Simulation summary

formula  symmetry  system  theory  remark  result
am-InGaZnO4 with a surface OH concentration of 6.9 per nm²  -  F atom (in F4Mo; bonded to Mo; accepting an H bond from O; one of 2 alike) of the adsorbed product of the step O-H* + O-MoF5* → (O)2MoF4* + HF (earlier: MoF6 binds at O-H and loses F as HF), θ = 0.86 nm⁻²  r2SCAN ΔSCF on r2SCAN+rVV10 geometries  not checked against measurements; one small patch, and a learned potential made the glass; the surface is metastable, as it has a lower form; the product may have lower forms; less sure, as electrons probably drifted into a level that the hole pulls down  F 1s XPS chemical shift referenced to the F atom bonded to Mo in the free MoF6 molecule -3.89 eV; final-state relaxation contribution to the F 1s chemical shift from fluorine bonded to molybdenum in the free MoF6 molecule -1.22 eV
bare TiN(100)  -  reaction TaCl5 → TaCl4* + Cl* (dissociative adsorption), 1.16 nm² cell  RPBE//r2SCAN+rVV10  not checked against measurements  adsorption energy before reaction, E(adsorbed) − E(separated) -2.15 eV; reaction energy with the separated reactants as the zero of energy, to the product -1.97 eV
amorphous Ga-Zn oxide (Ga:Zn = 1:1)  -  O atom (neighbours Ga at 1.82 Å (which has 4 O), Ga at 1.83 Å (4 O), Zn at 2.05 Å (3 O); 2.93 Å from the defect) at an O vacancy holding two H (charge 0; as two H on metals; the missing O was bonded to 2 Ga and 1 Zn; nearest metals Ga at 1.7 Å, Ga at 2.0 Å, Zn at 2.4 Å, Zn at 3.0 Å and Zn at 3.3 Å)  r²SCAN  such values missed their lab check; a learned potential made the glass  oxygen-17 quadrupolar coupling C_Q 5.54 MHz; ηQ 0.68
clean anatase-phase TiO2 (101)  -  band of the Ti-O stretch of O bonded to Hf and two Ti (mixed with the symmetric Hf-O stretch of O bonded to Hf and two Ti; one mode per cell) at the reacting site after the step HfCl4 → HfCl3* + Cl*, 1.2 nm² per periodic cell  r2SCAN+rVV10  such values missed their lab check in r2SCAN+rVV10; the product may have lower forms  wave number (harmonic) 684 cm-1
gaseous ScCl2(NHtBu)  -  name: (tert-butylamido)dichloroscandium  G0W0@ωB97X-D3(BJ)//ωB97X-D3(BJ)  not checked against measurements  ionisation energy of occupied level 7, counted from the highest, degenerate levels grouped 12.5 eV; ionisation energy of occupied level 8, counted from the highest, degenerate levels grouped 12.5 eV; ionisation energy of occupied level 9, counted from the highest, degenerate levels grouped 12.8 eV; ionisation energy of occupied level 10, counted from the highest, degenerate levels grouped 13.5 eV; ionisation energy of occupied level 11, counted from the highest, degenerate levels grouped 13.5 eV; ionisation energy of occupied level 12, counted from the highest, degenerate levels grouped 14.4 eV
Si3N4/GaN system (polar GaN orientations)  -  N atom (bonded to 3 Si at 1.66 to 1.85 Å; 1.7 Å from the defect's centre; 3.6 Å into the amorphous Si3N4 from the interface at the N face (000-1) of GaN) at a Si dangling bond (backed by three N) (charge +1; 4.9 Å into the amorphous Si3N4 from the interface at the N face (000-1) of GaN) in a stack  PBEsol ΔSCF on HSE06 geometries  atoms' shifts narrowly missed their lab check; one small model of the interface  EB(N 1s, with defect) − EB(N 1s, same atom without defect) 1.04 eV; initial-state component of the N 1s CLS vs. the same atom in the defect-free cell 1.16 eV; final-state contribution to the N 1s core-level shift relative to the same atom without the defect -0.12 eV
non-crystalline ZrO2  -  reaction Zr-O + H2S → Zr-SH + H-O of one molecule with one Zr-O bond, at one 2.23 Å bond chosen for a low-lying TS, where the attacked Zr has 6 O neighbors and the leaving O has 4 Zr, at 96°, 100° and 121° to the bond  PBE0-D3(BJ) on r2SCAN+rVV10 geometries  barely checked against measurements; a learned potential made the glass; other bonds change too; probably about 0.2 eV too low, to judge by coupled cluster on molecules; the search is unsure in glasses with a metal; the attacked bond doesn't fully break  E(TS) − E(free molecule) − E(empty glass) 0.91 eV
the transition state of the gas-phase protolysis AlH2(C2H5) + H2 → AlH3 + C2H6  -  singlet path  ωB97X-D3(BJ)  -  imag. freq. (abs. value) 1405 cm-1; length of the additional Al-H bond between the two reactants 1.65 Å; MBO of the extra Al–H bond between the two reactants 0.32; Hirshfeld charge of the first reactant fragment 0.02 e
amorphous In-Zn oxide (In:Zn = 1:5)  -  O atom (bonded to 1 In and 3 Zn at 1.97 to 2.18 Å) (the higher in coupling of 2 such), defect-free, quenched sample 3  r²SCAN  such values missed their lab check; a learned potential made the glass  oxygen-17 quadrupolar coupling C_Q 1.66 MHz; ηQ 0.37
formation of NH3 and AlCl3(H2O) from HCl and AlCl2(NH2)(H2O) in aqueous solution  -  un-ionized molecules at 1 M in pure water, without explicit solvation  ωB97M-V/C-PCM//B3LYP-D4  checked against only a few measurements  ΔG at 25 °C 15.6 kJ mol⁻¹
Ru2Al3  I4/mmm  Mn migration by the vacancy mechanism, on Ru's site, paired with a vacancy of Ru  PBEsol on r2SCAN geometries  not checked against measurements  vacancy–solute binding energy, positive for attraction 0.05 eV
MoO2Cl2 on the bare (11-20) face of 4H-SiC  -  molecularly adsorbed at 0.93 per nm²  r2SCAN+rVV10  partly dissociated, with a bond stretched by over 18%  net Bader charge of the adsorbate -1.54 e; E_vac(after adsorption) − E_vac(before adsorption) -0.08 eV; adsorbate magnetic moment, Hirshfeld spin analysis, magnitude 0.94 μ_B
clean MgO(100)  -  one impact of a neutral 15 eV Ar atom, 0° incidence, targeted 0.1 Å from the highest atom, which is O, passing 0.09 Å from O level with the top and 0.10 Å from Mg 2.1 Å under the top, 0 K slab, when the force on the projectile peaks  r2SCAN+rVV10 on r2SCAN geometries  not checked against measurements; one trajectory, not a mean  relative potential energy (reference: substrate at rest, projectile far from the surface) 5.95 eV
interstitial oxygen in amorphous gallium zinc oxide (Ga:Zn = 5:1)  -  mean value over the sites  HSE06 (relaxed in HSE06)  a learned potential made the glass; not checked against measurements; a lower hop is often missed  lowest single-hop barrier (charge -2, the spare oxide ion moves on) 1.05 eV
diffusion of the interstitial N in bulk tetragonal MoSi2  -  -  GGA-PBEsol  the same calculation in r2SCAN missed its lab check  migration energy barrier 0.94 eV
adsorbate-free Au(111)  -  gain peak (mostly the antisymmetric deformation of CH3 bonded to Si) in the infrared difference spectrum (after less before, reacting groups only, field normal to the surface, 20 cm-1 line width) of the step SiMe3(NMe2) → SiMe3* + NMe2*, 1.2 nm² per periodic cell  r2SCAN+rVV10  not checked against measurements; the real surface's full reconstruction is left out; the product may have lower forms  IR intensity gain per cell, expressed as a single line of equal peak height 2.3 km/mol
OH-covered a-SiO2 with 4.1 OH nm⁻²  -  reaction O-H* + O-SbCl2* → (O)2SbCl* + HCl (later ligand exchange; following O-H* + SbCl3 → O-SbCl2* + HCl; the grafted Sb is bonded to one O of the surface), in-plane supercell area 1.45 nm²  transition-state theory on rev-vdW-DF2//r2SCAN+rVV10  r2SCAN+rVV10 missed its lab check on barriers; one patch of a glass that a learned potential made; this method's largest rise lies between other states  log10 of the rate coefficient for crossing the barrier, in s⁻¹, at 100 °C 1.4; log10 of the rate coefficient for crossing the barrier, in s⁻¹, at 200 °C 3.6; log10 of the rate coefficient for crossing the barrier, in s⁻¹, at 300 °C 5.1; log10 of the rate coefficient for crossing the barrier, in s⁻¹, at 400 °C 6.1
amorphous indium-zinc oxide (1:2 In:Zn)  -  O atom (bonded to 2 In and 2 Zn; 2.71 Å from the defect) at an O vacancy holding one H (charge +1; as H on metal; the missing O was bonded to 4 Zn; nearest metals Zn at 1.9 Å, Zn at 1.9 Å, Zn at 2.0 Å, Zn at 2.5 Å and Zn at 3.5 Å)  HSE06 on r2SCAN geometries  such values missed their lab check; a learned potential made the glass  oxygen-17 quadrupolar coupling C_Q 2.71 MHz
shorted capacitor of wurtzite Al0.67Sc0.33N (0001) on Pt(111) and under W-ended WN(0001)  -  8 cation planes thick, ordered alloy with zigzag chains of the rarer cation, fcc Pt and NiAs-type WN strained to fit the film, abrupt single-domain model, polarized toward the top interface  LDA on r2SCAN+rVV10 geometries  not checked against measurements  out-of-plane electric field in the film (negative when opposite to the polarization) -1.8 MV/cm
aluminium nitride (AlN)  -  hydrogen-magnesium pair (H_{i}–Mg_{Al}), spin magnetic moments of 1 and 0 μB in charge states -1 and -2, respectively  DD-r2SCAN  one charge is never the lowest (negative U); the pair isn't bound at some charges  (1−/2−) charge transition level above the VBM 3.38 eV; (1−/2−) charge transition level below the CBM 3.26 eV
TS3 of HF2⁻ attack on the Si-Si bond of the silicon cluster model Si(SiH3)(OH)2-SiH3 in aqueous solution  -  6 further explicit waters, etchant at 1 mol/L, associative path; at this point: H transfer  ωB97M-V/SMD//B3LYP-D4  -  intrinsic atomic orbital partial charge on the central silicon atom 1.56 e; IAO-derived partial atomic charge on the Si being displaced -0.10 e
amorphous indium-zinc oxide (2:1 In:Zn)  -  O atom (bonded to 3 In and 1 Zn; to 2 In and 1 Zn without the defect; 2.82 Å from the defect) at interstitial H (charge +1; as a hydroxyl; nearest metals In at 2.5 Å, In at 2.6 Å, Zn at 2.7 Å, In at 2.8 Å and Zn at 2.9 Å)  r²SCAN  such values missed their lab check; a learned potential made the glass  oxygen-17 quadrupolar coupling C_Q 1.68 MHz; ηQ 0.32
α-Al2O3  R-3c  Be on Al's site, charge +1, spin 1, about C1 symmetry, nucleus: O with 3 Al at 1.81 to 1.86 Å, 2.63 Å from the atom with the most spin  r2SCAN on HSE06 geometries  in a test radical the isotropic part was over 25% off the all-electron value  isotropic part of the ¹⁷O hyperfine tensor -7.56 MHz; axial component of the ¹⁷O hyperfine tensor, (A∥ − A_iso)/2 -5.75 MHz
Si(100)-(2×1) with every dimer capped by one OH and one H, the OH groups aligned on one side of the row  -  C atom (in a molecule with no bond to the surface; bonded to N and 2 C; C-N 1.36 Å, C-C 1.39 to 1.41 Å) of intact adsorbed benzotriazole, θ = 0.85 nm⁻²  r2SCAN+rVV10  the surface is metastable, as it has a lower form  height z (z = 0 at the top heavy atom of the adsorbate-free surface) 2.2 Å